Computed values

compound, space group, case, theory, remark, result
ordered Sn1.5Ge0.5C, No. 119, -, DFT (r2SCAN), doubtful, density of states within about 0.2 eV of the Fermi level 0.071 states/eV per atom
CaTaO3, Pm-3m, -, LAK, -, density of states within about 0.2 eV of the Fermi level 0.233 states/eV per atom
Ti2Si2MoC5, No. 160, -0.5% biaxial strain parallel to (10-10), DFT (LDA), -, density of states within about 0.2 eV of the Fermi level 0.365 states/eV per atom
Ag3In3Sn2, Pmm2, at 4 GPa, LAK, -, density of states within about 0.2 eV of the Fermi level 0.344 states/eV per atom
VTaSi2, No. 47, under 5 GPa pressure, revPBE, -, density of states within about 0.2 eV of the Fermi level 0.565 states/eV per atom
TiNbAl6, No. 65, -0.5% uniaxial strain parallel to [100], DFT-PBE, -, "density of states within about 0.2 eV of the Fermi level 0.318 states/eV per atom; energy relative to the unstrained cell 0.330 meV/atom; uniaxial stress, positive in tension -1.425 GPa"
Zn2AsF, No. 160, under 15 GPa pressure, DFT-PBEsol, -, density of states within about 0.2 eV of the Fermi level 0.117 states/eV per atom
SrTaP2Br, No. 46, -, DFT-PBEsol, -, density of states within about 0.2 eV of the Fermi level 0.233 states/eV per atom
brucite-type H2CoO2, -, -0.8% biaxial strain parallel to (0001), rev-vdW-DF2, "doubtful: the average over energy may be far from the value at the Fermi level itself, and can even change the other way", density of states within about 0.2 eV of the Fermi level 0.876 states/eV per atom
MnFePdNi5, P4/mmm, "-2.25% biaxial strain in the (001) plane, other dimensions held", DFT (LDA), -, density of states within about 0.2 eV of the Fermi level 0.888 states/eV per atom; spin polarisation near the Fermi level -17.07 %; largest spin moment on one atom 2.843 μB
NbRuRhCo, No. 47, -, PW91, -, density of states within about 0.2 eV of the Fermi level 0.887 states/eV per atom; mean Fermi velocity 4.044 10⁵ m/s
LuGaN2, No. 123, -, DFT (r2SCAN), doubtful, density of states within about 0.2 eV of the Fermi level 0.048 states/eV per atom